Simulation summary

formula & symmetry & system & theory & result \\
\hline
Na/S co-doped Cu$_2$O (Na: 10^18 cm⁻³, S: 10^18.5 cm⁻³, growth temperature: 1100 °C, anion share: 0.4) & - & - & VASP (PBEsol) & acceptor ionization energy E$_A$ 0.145 eV \\
Pt–Si–GaAs(110) junction with 3 atomic planes of Si & - & - & our DFT code (PBE) & electron barrier height 0.898 eV; log10 of the mid-gap state density 13.21 per eV and cm²; interfacial separation energy 2.31 J/m2 \\
Cs$_2$NaTbCl$_6$ & Fm-3m & - & r2SCAN+rVV10 & D$_{calc}$ 3.62 g cm⁻³; decomposition energy (negative if stable) -29 meV/atom \\
Be$_9$Te$_6$Se$_2$Br$_2$ & Pmm2 & (0 0 1) face & band alignment in G0W0 (on r2SCAN's bands) & E$_{vac}$ − E$_{VBM}$ at the G0W0 level 6.53 eV; EA (G0W0, most stable surface) 3.29 eV \\
LuAgTe$_2$ & R-3m & - & HSE06 & calculated bandgap 1.47 eV \\
RbC$_2$ & P6$_3$/mmc & - & r2SCAN+rVV10 & D$_{calc}$ 2.35 g cm⁻³; decomposition energy (negative if stable) 24 meV/atom; cohesion energy 5.43 eV atom⁻¹; density of states at the Fermi level 0.42 per eV per atom \\
Be$_3$Ga$_7$AlI$_{16}$ & P1 & - & r2SCAN+rVV10 & E$_{form}$ -0.46 eV atom⁻¹ \\
AcRhAlSi$_2$ & I4mm & - & r2SCAN & net magnetic moment μ 0.00 μB per atom \\
ordered Ga$_{0.5}$Al$_{1.5}$O$_3$ & Cm & - & r2SCAN & D$_{calc}$ 4.26 g cm⁻³; decomposition energy (negative if stable) 16 meV/atom; cohesion energy 6.05 eV atom⁻¹ \\
AcBeGe & I41md & - & r2SCAN & average volume per atom 22.9 A^3/atom \\
VMo & P4/nmm & (1 1 0) face & PBE & surface energy per unit area 2.72 J/m2 \\
NbRuBi & I4/mmm & - & r2SCAN+rVV10 & average volume per atom 21.9 A^3/atom \\